r2SCAN+rVV10 gives Fd-3m SrPd2(111) on Pm-3m YbIn(111) a work of separation of 2.16 J/m², a shortest distance across of 2.59 Å and a contact potential of 0.49 eV. r2SCAN+rVV10 predicts that Fe4N(100)/Sb2S3(100) (remark: this method failed a lab check: work of separation) has a work of separation of 2.44 J/m². r2SCAN+rVV10 gives TaIr3(111)/PtSn2(111) a work of separation of 2.42 J/m², a shortest distance across of 2.63 Å and a contact potential of 1.20 eV. r2SCAN+rVV10 predicts that Pn-3m Cu2O(110) on F-43m SiC(110) has a work of separation of 2.68 J/m², a shortest distance across of 1.70 Å and an interface dipole of -0.78 eV. r2SCAN+rVV10 gives Ag2GeS3(110)/HgCdTe2(001) [zincblende (100)] a work of separation of 0.47 J/m², a shortest distance across of 2.78 Å and an interface dipole of 0.93 eV. r2SCAN+rVV10 gives CaI2(0001)/Sr3P4(010) a work of separation of 0.23 J/m², a shortest distance across of 3.49 Å and an interface dipole of -0.09 eV. r2SCAN+rVV10 gives AgScO2(01-12)/BaSnO3(100) a work of separation of 1.23 J/m², a shortest distance across of 2.06 Å and an interface dipole of 0.19 eV. r2SCAN+rVV10 gives R-3m AgInO2(01-12) on F-43m InSb(100) a work of separation of 0.87 J/m², a shortest distance across of 2.15 Å and an interface dipole of 0.17 eV.